Lu2CrAuC [P4/mmm], at 4 gigapascals by HSE -> calculated band gap 0.0 eV
In2GaNAs2 [Imm2] by r²SCAN -> volume 22 Å³ per atom
Cd2YBiO6 [R3] by r²SCAN -> formation energy -1.8 eV per atom
chalcopyrite CGSe [I-42d], +0.8% strain applied along the [100] axis by CHGNet 0.3.0+D3(BJ) (machine-learned potential) -> lowest optical phonon at the zone centre (negative if imaginary) 41.11 cm⁻¹
ordered ZnS0.25Se0.75 [P3m1], under biaxial strain of -1% in the (0001) plane by RS-DDH -> calculated smallest direct gap 2.660 eV
TaPt2 [Immm] by PET-OMat-S (machine-learned potential) -> elastic Debye temperature 309.2 K
Hf2GeS4Se2 [Cm], -0.5% strain applied along the [010] axis by rVV10 -> volume 24 Å³ per atom
PdNiGaAl [P4mm] by SevenNet-l3i5 (machine-learned potential) (remark: doubtful: it relaxed to a cell whose proportions differ from the given one's by over 8%) -> bulk modulus 141 GPa